Calculated properties

According to r2SCAN, Na3Cm2(BO3)3 (space group Amm2) has a Cm spin moment magnitude (with SOC) of 6.27 μ_B.